{"compound": "uncovered (0001) face of ruthenium", "system": "S atom (bonded to H and C, and to 2 Ru of the surface) of intact adsorbed PhSH, adsorption density 0.99 nm⁻²", "method": "r2SCAN+rVV10", "remark": "at best metastable, as a reacted form is lower", "bond length S-H [Å]": 1.38, "bond length S-C [Å]": 1.79, "bond length S-Ru (to the surface) [Å]": 2.35, "height above the adsorbate-free surface's top heavy atom [Å]": 1.9}